Computed values

Crystal & Case & Method & Remark & O 1s binding energy shift relative to O bonded to S in gas-phase SOCl$_{2}$ [eV] \\
\hline
hydroxyl-covered monoclinic HfO$_{2}$($\bar{1}$11) with OH densities of 2.3 nm⁻² (terminal) and 2.3 nm⁻² (bridging) & O atom (bonded to S; accepting an H bond from O) of intact adsorbed SOCl2, adsorbed at a surface density of 0.76 × 10¹⁴ per cm² & PBEsol ΔSCF on r²SCAN+rVV10 geometries & not checked against measurements; partly dissociated, with a bond stretched by over 18%; at best metastable, as a reacted form is lower & -2.41 \\